First-principles data

## FeSi-type RuSi (P213), +1.5% biaxial strain in the (001) plane
SevenNet-0 (machine-learned potential) results
cell volume per atom: 13.1 A^3/atom